Formula  Space group  Case  Method  Remark  Result
the first transition state in the aqueous cleavage of the Si-O bond of Si(OSiH3)(CH3)2-OSiH3 (a cluster model of a low-k organosilicate) by HF with H3PO4  -  3 further explicit waters, etchant at 1 mol/L, its parts already together, associative path; at this point: Si-F forms and H transfer  ωB97M-V/SMD//B3LYP-D4  -  Si-O Wiberg bond order (bond to the leaving group) 0.56; intrinsic atomic orbital charge on the central Si 1.66 e; intrinsic atomic orbital charge on the leaving O -0.99 e; Si-F Wiberg bond order (forming bond) 0.22
TiF3 on a C54 TiSi2(131) surface terminated by both Si and Ti atoms (indexed with a < b < c)  -  -  RPBE//rev-vdW-DF2  the same calculation in rev-vdW-DF2 missed its lab check  adsorption energy (negative if bound) -3.05 eV; formation energy (against Ti(s), HF(g) and H2(g)) -6.42 eV
cubic yttrium sesquioxide  -  diffusion of interstitial potassium, path: the lowest for long-range travel, charge +1  HSE06  not checked against measurements  lowest principal value of the saddle's elastic dipole less the ground state's orientation average (positive if it expands the crystal) -3.7 eV; middle principal value of the saddle's elastic dipole less the ground state's orientation average (positive if it expands the crystal) 5.9 eV; highest principal value of the saddle's elastic dipole less the ground state's orientation average (positive if it expands the crystal) 12.4 eV
corundum (aluminum(III) oxide)  -  zirconium on the aluminum site neighboring hafnium on the aluminum site, in its lowest form at each charge  r²SCAN  not checked against measurements  relaxation volume (charge +1, Fermi level at the valence band top) 21.8 Å³; relaxation volume (charge +1, Fermi level at the conduction band bottom) 29.8 Å³
H2 adsorbed on bare GaN(10-10)  -  coverage 1.01 per nm², intact  r2SCAN+rVV10  at best metastable, as a reacted form is lower in r2SCAN+rVV10  deformation energy of the surface 0.01 eV; deformation energy of the adsorbate 0.01 eV; interaction energy of the deformed adsorbate and surface -0.20 eV; nonlocal dispersion term of the adsorption energy -0.05 eV; zero-point energy change on adsorption 0.10 eV; highest harmonic wavenumber of the adsorbate 4131 cm-1
ZrSiO4  I41/amd  vacancy of Zr, charge -1, spin 1/2, about C1 symmetry, nucleus: Zr with 8 O at 2.11 to 2.29 Å, 4.22 Å from the atom with the most spin  HSE06  this charge is never the stable one; the state is in doubt; the isotropic part is numerically unsure by about 3 MHz; the isotropic part lacks core polarization  principal ⁹¹Zr hyperfine value (smallest in size) 0.54 MHz; principal ⁹¹Zr hyperfine value (middle in size) 0.82 MHz; principal ⁹¹Zr hyperfine value (largest in size) 1.06 MHz
wet-etch step in which H3PO4 in water breaks the Ta-O bond of the Ta2O5 cluster model TaO(OH)2-OTaO(OH)2  -  no further explicit waters, etchant at 1 mol/L, a path on which the metal first binds the new group  ωB97M-V/C-PCM//B3LYP-D4  this method missed its lab check; the metal has fewer neighbors than in many solids, so may react far more easily than its film; the metal may hold too few waters; ωB97M-V's barriers on metals are below measured ones; forms with a further bridge, which can be much lower, were left out  Gibbs energy barrier at 25 °C (largest rise from the reactants or any minimum reached first) 88.5 kJ/mol; log10 of the Eyring rate per bond in s⁻¹ (25 °C, 1 mol/L of etchant) -2.7
gaseous PS2  -  name: phosphorus disulfide  binary-encounter-Bethe (BEB) theory on Hartree-Fock orbitals with an ωB97M-V threshold  this method missed its lab check; its ionization threshold is unsure  peak total electron-impact ionization cross section 10.3 Å²
Zr(NEtMe)4 adsorbed on Si(100)-(2×1), with one NH2 and one H on each dimer, and every NH2 on the same side of the row  -  coverage 0.42 per nm², intact  rev-vdW-DF2//r2SCAN+rVV10  not checked against measurements  adsorption energy (negative if bound) -0.81 eV
clean Mo(110)  -  ordered monolayer of the carboxylic acid C11H5F17O2 (R-COOH → RCOO* + ½ H2, R = 1H,1H,2H,2H-perfluorodecyl), 2.86 molecules per nm², 1 per cell  BEEF-vdW on rev-vdW-DF2 geometries  this kind of calculation missed its lab check; such changes were mostly too negative; a carboxylate has bent over, and binds through its carbon too  change in work function on coating 0.34 eV
amorphous SiO2 with 4.1 OH per nm²  -  Ti atom (in Br2Ti; bonded to 2 Br, and to 2 O of the surface) of the adsorbed product of the step O-H* + O-TiBr3* → (O)2TiBr2* + HBr (earlier: TiBr4 binds at O-H and loses Br as HBr), coverage 0.69 per nm²  PBEsol ΔSCF on r2SCAN+rVV10 geometries  not checked against measurements; one small patch, and a learned potential made the glass; the surface is metastable, as it has a lower form; the product may have lower forms; less sure for a transition metal in a compound  core-level Ti 2p3/2 binding-energy shift (relative to Ti bonded to 4 Br in gaseous TiBr4) -0.44 eV
In-Ga-Zn oxide (amorphous, 1:4:1 metal atomic ratio)  -  O atom (bonded to 3 Ga; 2.97 Å from the defect) at an O vacancy (charge +2; the missing O was bonded to 3 Ga; nearest metals Ga at 2.3 Å, Ga at 2.3 Å, Ga at 2.9 Å, Zn at 3.0 Å and Ga at 3.0 Å)  HSE06 on r2SCAN geometries  such values missed their lab check; a learned potential made the glass; includes a lasting rearrangement of the glass  quadrupole coupling C_Q of ¹⁷O 6.12 MHz
polar orthorhombic (Pca21) HfO2 with Sn on 6.25% of the cation sites  -  clamped to the polar phase's (111) plane at +2% biaxial strain, in its own lowest orientation, one quasi-random Hf30Sn2O64 cell  r2SCAN+rVV10  -  effective coordination number of Sn 6.1; mean bond length of Sn 2.098 Å; effective coordination number of Hf 6.6; mean bond length of Hf 2.138 Å; effective coordination number of O 3.3; mean bond length of O 2.136 Å
reaction of Co(CH2CHCH2)(CO)3 vapor with 3 equiv of O3 gas yielding solid cobalt, 6 equiv of CO2 gas and 5/2 equiv of H2 gas  -  -  ωB97M-V with measured sublimation enthalpies  this method missed its lab check  reaction enthalpy at 298 K -26.84 eV
(0001) face of β-Si3N4 bearing 6.0 NH2 and 6.0 NH per 100 Å²  -  reaction N-H* + Al(iBu)3 → N-Al(iBu)2* + isobutane (first ligand exchange), 1.50 nm² cell  HSE06-D3(BJ)//r2SCAN+rVV10  -  lowest unoccupied level of the slab (after the step, with any gaseous product gone, relative to vacuum) -0.86 eV
amorphous indium zinc oxide with an atomic In:Zn ratio of 2:1  -  In atom (neighbours O at 2.06, 2.10, 2.11, 2.17 and 2.19 Å; nearest metal Zn at 3.17 Å; 2.39 Å from the defect) at an O vacancy (charge +2; the missing O was bonded to 2 In and 1 Zn; nearest metals In at 2.4 Å, Zn at 2.6 Å, In at 2.8 Å, In at 3.0 Å and In at 3.1 Å)  r²SCAN  such values missed their lab check, which had only other elements; a learned potential made the glass; the sign means little, as η is near 1  quadrupole coupling C_Q of ¹¹⁵In -247 MHz; field-gradient asymmetry η 0.93
gaseous SnH3(OH)  -  name: trihydrido(hydroxo)tin  binary-encounter-Bethe (BEB) theory on Hartree-Fock orbitals with an ωB97M-V threshold  this method missed its lab check  peak total electron-impact ionization cross section 6.61 Å²
clean Al(111)  -  ordered monolayer of the alkyne C12H5F17 (R-C≡CH → RCC* + ½ H2, R = 1H,1H,2H,2H-perfluorodecyl), 2.9 molecules per nm², 1 per cell  BEEF-vdW on rev-vdW-DF2 geometries  not checked against measurements  work function of the uncoated surface 4.26 eV
In-Ga-Zn oxide (amorphous, 2:2:1 metal atomic ratio)  -  O atom (of a hydroxyl; neighbours Ga at 2.08 Å (which has 5 O), In at 2.23 Å (6 O), In at 2.33 Å (5 O); H at 0.973 Å; 0.97 Å from the defect) at interstitial H (charge +1; as a hydroxyl; nearest metals Ga at 2.5 Å, In at 2.7 Å, Ga at 2.8 Å, Zn at 2.8 Å and In at 2.9 Å), 1 eV broadening, energy scale calibrated to ZnO's measured peak  LAK with a full core hole on r2SCAN geometries  not checked against measurements; a learned potential made the glass  peak cross-section of the O K-edge absorption (1st of 3 peaks) 1.68 Mb; peak cross-section of the O K-edge absorption (2nd of 3 peaks) 0.75 Mb; peak cross-section of the O K-edge absorption (3rd of 3 peaks) 0.85 Mb
Al2O3 on GaN(0001)  -  N vacancy (charge +1; 1.5 Å into the GaN from the interface at the Ga face (0001) of GaN; nearest its centre are O at 0.1 Å, Ga at 2.0 Å and Ga at 2.0 Å) in a stack  PBEsol on HSE06 geometries  atoms' shifts narrowly missed their lab check; one small model of the interface; the glass has partly ordered; includes a wider rearrangement of the stack; atoms move off their sites  initial-state O 1s binding-energy shift caused by the defect (one atom 0.1 Å from the defect's centre) 1.50 eV; initial-state Ga 2p binding-energy shift caused by the defect (one atom 2.0 Å from the defect's centre, the lower in value of 2 sorts there) 0.42 eV; initial-state Ga 2p binding-energy shift caused by the defect (one atom 2.0 Å from the defect's centre, the higher in value of 2 sorts there) 0.52 eV; initial-state Ga 2p binding-energy shift caused by the defect (mean over 2 atoms 2.1 Å from the defect's centre) 0.44 eV; initial-state O 1s binding-energy shift caused by the defect (one atom 3.1 Å from the defect's centre) 0.08 eV; initial-state N 1s binding-energy shift caused by the defect (one atom 3.1 Å from the defect's centre, the lower in value of 2 sorts there) 0.15 eV
rocksalt-structured AlN with 4.17% of its cation sites taken by Li and 4.17% by Ta  -  stress-free, one quasi-random Al44Li2Ta2N48 cell  r2SCAN+rVV10  not checked against measurements  lattice constant a 4.065 Å
4H-SiC  P63mc  Cl on C's site next to interstitial C, on the hexagonal site of C, net spin 0 μB at charge +1 and 1 μB at charge 0, in a metastable form at charge +1  DD-r2SCAN  it has rearranged away from the named sites; such values missed their lab check  relaxation energy (charge +1, from the geometry of charge 0) 0.53 eV; Huang Rhys factor (charge +1, from the geometry of charge 0) 8.2; effective phonon energy (charge +1, along the +1/0 configuration coordinate) 59 meV; relaxation energy (charge 0, from the geometry of charge +1) 0.53 eV; Huang Rhys factor (charge 0, from the geometry of charge +1) 8.0; effective phonon energy (charge 0, along the +1/0 configuration coordinate) 62 meV
decomposition of ScBr3* to ScBr2* + Br* over Al/Sc-terminated Al3Sc(111) in the presence of coadsorbed CH3CH(CH2)CH3 (3.4 nm⁻²)  -  1.16 nm² cell  RPBE//rev-vdW-DF2  the barrier may be too high, as the path starts above the reactants' lowest state; the saddle has no imaginary mode on a rigid slab; the layer rearranges into a higher form than its reference, and a lower one may exist; any barrier to entering the layer is left out  energy of the transition state relative to the gas-phase reactant 1.60 eV
layered hexagonal GaN co-doped with 4.17 cat% Li and 8.33 cat% Si, held flat  -  stress-free, one quasi-random Ga42Si4Li2N48 cell  r2SCAN+rVV10  -  mean Bader charge of Ga 1.71 e; mean Bader charge of Si 3.13 e; mean Bader charge of Li 0.88 e; mean Bader charge of N -1.79 e
unpassivated a-InGaZnO4  -  one impact of a neutral 15 eV Ar atom, incident along the normal, on a line that passes 0.86 Å from O 2.0 Å below the top and 1.02 Å from Zn 2.0 Å below the top, slab at 0 K, depths below the host's highest atom, negative above it  r2SCAN molecular dynamics  the total energy wasn't well conserved; one trajectory, not a mean; a learned potential made the glass  kinetic energy of the slab (at 1.3 fs) 0.00 eV; kinetic energy of the slab (at 8.9 fs) 0.00 eV; kinetic energy of the slab (at 16.6 fs) 0.00 eV; kinetic energy of the slab (at 24.4 fs) 0.18 eV; kinetic energy of the slab (at 34.2 fs) 3.33 eV; kinetic energy of the slab (at 38.6 fs) 5.17 eV
Si2Cl6* → SiCl2SiCl3* + Cl* on I-precovered, Si-terminated Mo3Si(110) (5.2 I/nm²)  -  1.35 nm² cell  RPBE//rev-vdW-DF2  a lower path may have been missed; only an estimate, as no saddle converged  energy of the transition state relative to the gas-phase reactant 2.18 eV
Hf0.25Zr0.75O2, tetragonal, S.G. P42/nmc, 3.12% of cation sites occupied by Si  -  stress-free, one quasi-random Zr24Hf7SiO64 cell  r²SCAN  not checked against measurements  shortest edge of the pseudocubic cell 5.080 Å; middle edge of the pseudocubic cell 5.083 Å; longest edge of the pseudocubic cell 5.237 Å
atomic H adsorbed on Si-terminated CoSi2(111) precovered with 1.3 iPr-amd per nm²  -  1.49 nm² cell, iPr-amd: N,N'-diisopropylacetamidinate  rev-vdW-DF2  this method missed its lab check on clean surfaces; the clean surface's cell may differ in width  change in adsorption energy from the clean surface (positive if weaker) 0.00 eV
tetragonal (P4mm) PbTiO3(001) sandwiched between short-circuited Au(001) electrodes  -  17 cation planes thick, ending in PbO, fcc Au strained to fit the film, abrupt single-domain model, planes counted from the interface that the polarization points away from  r2SCAN+rVV10  not checked against measurements; the electrode is strained by up to 5.7%  out-of-plane polar cation-anion offset in cation plane 1 0.35 Å; out-of-plane polar cation-anion offset in cation plane 2 0.20 Å; out-of-plane polar cation-anion offset in cation plane 3 0.33 Å; out-of-plane polar cation-anion offset in cation plane 4 0.24 Å; out-of-plane polar cation-anion offset in cation plane 5 0.31 Å; out-of-plane polar cation-anion offset in cation plane 6 0.25 Å
thermal ALD of W on W(110) from W((CH3)3CN)2(N(CH3)2)2, then CH3CH(CH3)OH  -  doses: 10 Pa for 2 s then 100 Pa for 10 s, with 5 s purges  a mean-field microkinetic model on RPBE//rev-vdW-DF2 (worse than guessing on published processes)  this model missed its lab check; the model has no sink for the precursor's carbon, so any that stays limits growth; no growth of W, with solid WC favoured; that may be false, as this functional puts deposition too far uphill  net W growth per cycle (100 °C) 0.00 atoms/nm²; net W growth per cycle (200 °C) 0.00 atoms/nm²; net W growth per cycle (300 °C) 0.00 atoms/nm²; net W growth per cycle (400 °C) 0.00 atoms/nm²
gallium monoarsenide (GaAs)  -  migration of the Se_{As}–v_{As} pair, path: the lowest for long-range travel, charge -2  r²SCAN  -  migration barrier 3.15 eV
reactant complex of the gas-phase protolysis Rh(EtCp)(cod) + HCl → Rh(cod)Cl + EtCpH  -  singlet; EtCpH: 1-ethylcyclopentadiene, cod: 1,5-cyclooctadiene  ωB97X-D3(BJ)  -  H-C distance (bond that the reaction forms) 2.72 Å; H-C Mayer bond order (bond that the reaction forms) 0.00